Nitrogen hopping between interstitial positions in NiSi (No. 62) (at the highest-energy saddle point for 3D diffusion, N coordinated by 2 Si and 2 Ni) was studied in r2SCAN, where its shortest nitrogen-silicon distance equals 1.66 Å, its shortest nitrogen-nickel distance equals 2.02 Å, its distance between the N atom and the closest Si site of the perfect lattice equals 1.32 Å and its jump length of N equals 1.89 Å.
Within r2SCAN, interstitial N at the (101) twin boundary in C54 TiSi2 (2.49 solute atoms per nm², with a the shortest axis and c the longest) is found to have a minimum N-Si internuclear distance of 1.85 Å, a minimum N-Ti internuclear distance of 2.10 Å, a q_Bader(N solute) of -2.38 e and an expansion normal to the boundary relative to the clean boundary of 0.13 Å.